At the PBEsol ΔSCF on r2SCAN geometries level, a W atom (bonded to 14 W at 2.73 to 3.22 Å; 4.4 Å into the electrode from the electrode's outer plane) in a stack of amorphous Al2O3 MIM capacitor with W(110) electrodes (remark: atoms' shifts narrowly missed their lab check; one small model of the interface; the stack has a lower, rebuilt form) shows a W 4f7/2 XPS peak position in binding energy (EF = 0, calibrated to one measured peak) of 31.14 eV, a relative W 4f binding energy (mean line inside the electrode set to zero) of 0.00 eV, an initial-state W 4f binding-energy shift with respect to the average line position in the electrode interior of 0.00 eV and a final-state effect on the tungsten 4f binding energy relative to the average inside the electrode of 0.00 eV.

According to r2SCAN ΔSCF on r2SCAN+rVV10 geometries, a W atom (in F4W; bonded to 4 F, and to 2 N of the surface) of reacted WF6 (split into F4W (on N) and 2 × F (on Si)) on adsorbate-free β-Si3N4(10-10) (coverage 0.76 per nm²) (remark: its lab check passed, but had no case like this; its calibration, in a metal, may not carry over; other products may be lower; less sure, as electrons probably drifted into a level that the hole pulls down; less sure for a transition metal in a compound) has a W 4f7/2 binding energy (referenced to the vacuum level of the adsorbate-free surface, calibrated to one measured line) of 41.78 eV.

According to RPBE ΔSCF on r2SCAN+rVV10 geometries, a W atom (in Cl3W; bonded to 3 Cl, and to 4 Cu of the surface) of the adsorbed product of the step WCl4* → WCl3* + Cl* (earlier: WCl5 dissociates at its bond to Cl) on bare Cu(111) (coverage 1.14 per nm²) (remark: its lab check passed, but had no case like this; its calibration, in a metal, may not carry over; the product may have lower forms; about the mean of a spin-split line; less sure for a transition metal in a compound) has a W 4f7/2 core-level binding energy (CLBE, Fermi-level reference, aligned to one measured peak) of 32.07 eV.

At the r2SCAN ΔSCF on r2SCAN+rVV10 geometries level, a W atom (bonded to 6 C) of intact adsorbed W(CO)6 on bare (101) surface of anatase TiO2 (coverage 0.86 per nm²) (remark: its lab check passed, but had no case like this; its calibration, in a metal, may not carry over; less sure for a transition metal in a compound) shows a W 4f7/2 binding energy (referenced to the vacuum level of the adsorbate-free surface, calibrated to one measured line) of 37.86 eV.

According to PBEsol ΔSCF on r2SCAN+rVV10 geometries, a surface W atom (bonded to 10 W, and to 5 C of the adsorbate; 0.3 Å above the adsorbate-free surface's top heavy atom) beside the adsorbed product of the step C5H5* → C5H4* + H* (earlier: Cp is adsorbed alone) on bare W(110) slab (coverage 0.88 per nm²) (remark: its lab check passed, but had no case like this; the product may have lower forms) has a W 4f7/2 core-level binding energy (CLBE, Fermi-level reference, aligned to one measured peak) of 31.71 eV and a tungsten 4f7/2 core-electron binding energy shift (ΔCEBE) from the same level in the substrate of 0.32 eV.